{"formula": "amorphous oxide of In and Zn in the atomic ratio 5:1", "case": "O atom (bonded to 3 In and 1 Zn; 3.44 Å from the defect) at interstitial H (charge +1; as a hydroxyl; nearest metals In at 2.6 Å, In at 2.7 Å, In at 2.8 Å, In at 2.9 Å and In at 3.0 Å)", "xc": "r2SCAN", "remark": "such values missed their lab check; a learned potential made the glass", "quadrupole coupling C_Q of ¹⁷O [MHz]": 2.95, "field-gradient asymmetry η": 0.61}